cubic WO3 (ε_biax = +2% in the (110) plane, all other strains zero) was studied in CHGNet 0.3.0 (machine-learned potential) (remark: without LO-TO splitting), where its highest phonon wavenumber at q = 0 (without LO–TO splitting) equals 475 cm^-1.

Within PBEsol, polar orthorhombic HfO2 in Pca2_1, #29 (ε_biax = +3% in the (001) plane, all other strains zero) (remark: without LO-TO splitting) is found to have a highest phonon wavenumber at q = 0 (without LO–TO splitting) of 695 cm^-1. In experiments on unstrained HfO2 (monoclinic, P21/c), the highest zone-centre phonon is 774 cm⁻¹ (highest Raman-active mode, Raman spectroscopy).

CeMg2Si2-type BaPd2As2 was studied in r2SCAN (remark: without LO-TO splitting), where its highest phonon wavenumber at q = 0 (without LO–TO splitting) equals 217 cm^-1.

Within PBEsol, hexagonal Be in P6_3/mmc, #194 ((0001) plane strained biaxially by +1.6%) (remark: without LO-TO splitting) is found to have a highest phonon wavenumber at q = 0 (without LO–TO splitting) of 688 cm^-1.